[LDA] MgSbSe2I [C2/m]: calculated smallest direct gap = 1.215 eV
[PBEsol] CrAs2 [P63/mmc] (remark: without LO-TO splitting): top zone-centre optical mode = 405 cm⁻¹
[HSE06] TiPt6Sn [P4/mmm]: elastic stiffness c33 = 323.3 GPa, elastic stiffness c44 = 96.67 GPa, VRH Poisson's ratio = 0.338, speed of sound (longitudinal, polycrystalline) = 4.468 km/s, vt (polycrystal) = 2.210 km/s, Debye temperature ΘD from the average sound velocity = 295.9 K
[HSE12s] Fe3CoPtNi7 [Pmmm], +1% biaxial strain in the (001) plane, other dimensions held: density of states N(E) averaged over approximately EF ± 0.4 eV = 0.237 states/eV per atom, spin polarisation near the Fermi level = -25.51 %, largest local spin magnetic moment μ_spin = 3.549 μ_B
[r2SCAN] MgLaLuO4 [Aem2] (remark: doubtful): orientationally averaged effective hole mass (harmonic average) = 1.855 m_e
[HSE06] K2BaSnI6 [R3], at 2 GPa: calculated smallest direct gap = 3.646 eV
[SCAN] Mg2ZrTiNi4Bi4 [I-4]: calculated energy gap = 0.3 eV
[PBEsol] α-Si3N4 [P31c], +3.6% shear strain between [0001] and [11-20]: conduction-band effective mass = 0.67 m_e [measured: Si3N4 (amorphous): electron mass 0.5 m_e (film, approximate value)]
[TASK] ZrNi8 [I4/mmm], spins ferromagnetic: total magnetic moment per atom = 0.4 μB per atom
[HSE06+D3(BJ)] IrSeBr [Pmmn]: conduction-band effective mass = 0.23 m_e
[MS1] Mg3Hg2Se5 [I-4m2], +0.75% biaxial strain in the (001) plane: calculated smallest direct gap = 0.873 eV
[r2SCAN] MnCoPtAu6 [Cm]: V/N = 16 Å3/atom
[HSE06] AuCuZn2 [Pmmn], -2.4% biaxial strain in the (001) plane, other dimensions held: density of states N(E) averaged over approximately EF ± 0.2 eV = 0.203 states/eV per atom
[PBEsol] RuMnIr6 [P4/mmm]: density of states N(E) averaged over approximately EF ± 0.4 eV = 0.904 states/eV per atom, largest local spin magnetic moment μ_spin = 2.537 μ_B
[MACE-MPA-0+D3(BJ) (machine-learned potential)] Cs3ClBr2 [P-3m1] (remark: without LO-TO splitting): top zone-centre optical mode = 130 cm⁻¹
[PET-OMat-S (machine-learned potential)] NiCuAl4 [P3m1], -3% biaxial strain in the (10-10) plane: strain energy per atom = 15.15 meV per atom, average of the two in-plane principal stresses (tension taken as positive) = -6.033 GPa
[r2SCAN] CuAg4Zn4 [I4/mmm], on the lattice of AuAg4Zn4: compression modulus = 79 GPa
[WC] Zn4HgS2Te3 [Cm]: conduction-band effective mass = 0.08 m_e
[PBEsol+DMFT] NbMoAl6 [P4/mmm]: largest persistent d-electron local moment in the paramagnet = 0.463 μ_B, instantaneous d-shell moment (maximum over sites) = 1.754 μ_B, mass enhancement factor = 1.374
[TM] Pt4NiCu5 [P4/mmm]: total magnetic moment per atom = 0.1 μB per atom
[r2SCAN] Sn4Hg2S3Te3 [Pm], at 1 GPa: V/N = 29 Å3/atom
[HSE06] Sr2CuAuO4 [C2/m]: calculated energy gap = 2.6 eV
[PET-OMAD-S (machine-learned potential)] Zr6AgSn [Pm-3]: lowest q = 0 optical phonon frequency ν_opt (minus sign if imaginary) = 92.38 cm⁻¹
[MACE-MPA-0 (machine-learned potential)] MnCoPd2Fe8 [I4mm]: compression modulus = 148 GPa